Calculated properties

According to r²SCAN+rVV10, a charge-neutral 180° DW in monolayer NbOI2-type NbOF2 (started within a pair of chains, two walls per 4 cells) (remark: not checked against measurements; the wall may be at a saddle, and functionals differ widely) has a σDW (negative if stripe domains are more stable) of -1.31 meV/Å, a wall width from the steepest gradient between rows of 2.5 Å and a peak polar displacement between the walls normalised to that of the uniformly polarised layer of 1.09.
At the HSE06-D3(BJ)//r²SCAN+rVV10 with a CCSD(T) cluster correction level, the etch step (*O)SiF3 + H(g) → *O• + SiHF3(g) (H• breaking the last Si-O back bond, from the Si side; once the site has reacted with 1 HF) on α-quartz SiO2(0001) with 9.7 F per nm² (1.44 nm² cell) (remark: this method missed its lab check on barriers; a lower path may exist; its electronic state is in doubt; semilocal DFT tends to lower or remove radicals' barriers) shows an E_act (adsorbed reactants → TS) of 2.81 eV, an energy of the transition state with respect to the infinitely separated reactants of 2.81 eV and a reverse activation energy relative to the adsorbed products of 1.00 eV.
At the B3LYP-D4/C-PCM level, the transition state in the aqueous cleavage of the Sn-O bond of Sn(OH)3-OSn(OH)2CH3 (a cluster model of a tin-oxo resist) by acid hydrolysis with H3O⁺ (3 further explicit waters, etchant at 1 mol/L, hydrolysis; at this point: Sn-O breaks) shows an imaginary frequency (absolute value) of 51 1/cm.
At the RPBE + harmonic transition-state theory on rescaled r²SCAN geometries and vibrations level, B migration by the interstitial mechanism in Hf in P63/mmc (in the fastest direction, within the (001) plane, under 1 bar each of B2H6 and H2, as if the solution stayed dilute and no compound formed) (remark: the same calculation in r2SCAN missed its lab check on diffusivities; beyond the dilute limit, so only a formal value) shows a log10 P (permeability in atoms/m/s, T = 100 °C) of 8.8, a log10 P (permeability in atoms/m/s, T = 400 °C) of 17.4 and a log10 P (permeability in atoms/m/s, T = 800 °C) of 21.6.
According to r2SCAN, a Ga atom (bonded to 4 O; 2.51 Å from the defect) at interstitial H (charge +1; as a hydroxyl; nearest metals Ga at 2.5 Å, In at 2.6 Å, Zn at 2.7 Å, In at 2.8 Å and Ga at 2.8 Å) in amorphous In-Ga-Zn-O (In:Ga:Zn = 2:3:1) (remark: not checked against measurements; a learned potential made the glass; without the cell's charged background, about 0.2 eV higher per unit of positive charge; with the core hole its sign may differ) has an initial-state contribution to the Ga 1s binding energy shift from the average over Ga atoms in the defect-free film of -0.11 eV and an initial-state Ga 1s core-level binding energy shift relative to the same atom in the defect-free structure of 0.33 eV.
At the PBEsol on HSE06 geometries level, a complex of a silicon-on-hafnium substitution and an indium-on-hafnium substitution (Si_Hf–In_Hf) in monoclinic HfO2 (charge 0, spin 1/2, about C1 symmetry, nucleus: Hf with 7 O at 2.02 to 2.33 Å, 3.54 Å from the atom with the most spin) (remark: a lower, rearranged state exists) shows a net unpaired spin inside the atomic Voronoi polyhedron of 0.001 electrons.
At the TASK level, an O vacancy near the interface of amorphous ZrO2 on amorphous SiO2 (4.7 Å into the amorphous ZrO2 from interface 2, at a site bonded to 2 Zr) (remark: one site in one model; includes a wider rearrangement of the stack; not converged with the cell's size; an unsure charge correction; a lower structure may be missing; the same calculation in HSE06 missed its lab check) shows a Hubbard U of the defect level, U_eff, with q = +1 as the middle charge state of -0.26 eV.
According to PBEsol on HSE06 geometries, substitutional yttrium (Y_Ge) in alpha-Ge (at the measured lattice, charge 0, spin 1/2, about C3v symmetry, nucleus: Y with 10 Ge at 2.69 to 3.58 Å, part of the defect, 3.58 Å from the atom with the most spin) (remark: this charge is never the stable one; probably depends on the cell's size; sensitive to the k-mesh) has a net unpaired spin inside the atomic Voronoi polyhedron of 0.015 electrons.